Ti3V2N4 (C2/m) (at 8 GPa) was studied in DFT-r2SCAN, where its lattice constant a equals 9.666 Å, its lattice constant b equals 2.919 Å, its lattice constant c equals 7.303 Å, its density equals 5.745 g/cm³, its mean distance to the nearest neighbour equals 2.010 Å and its shortest distance from V to its first shell of neighbours equals 1.952 Å.

Within DFT-PBEsol, Sc3HfAg4 (I4/mmm) (I4/mmm order with 50% unlike pairs) is found to have a volume of 19.3 Å³/atom.

Ti2FePd9 (P4/mmm) was studied in PET-OMat-S (machine-learned potential) (remark: without LO-TO splitting), where its highest zone-center phonon frequency equals 226 cm-1.

Within DFT-PBEsol, NaLiTa2O6 (R3) (R3 order with 46% unlike pairs) (remark: doubtful: two programs disagree under PBEsol) is found to have an energy relative to the R3 order with 100% unlike pairs of 23.95 meV/atom.